Computed values

Task: estimate the AM05 result for AlLiKCsH6 (No. 216) (remark: doubtful: the cell and its end members may not have kept one structure).
Answer: ΔE_mix vs. Fm-3m K2LiAlH6 and Fm-3m Cs2LiAlH6 13.69 meV per atom